When atomic F adsorbed on H-covered Ru(0001) (1 ML H in fcc sites) (coverage 0.99 per nm²) is calculated with r2SCAN+rVV10 (remark: at best metastable, as a reacted form is lower in r2SCAN+rVV10), the net atoms-in-molecules (Bader) charge on the adsorbate is -0.64 e, the ΔΦ is 0.49 eV and the absolute net spin population of the adsorbate from Hirshfeld analysis is 0.00 μ_B.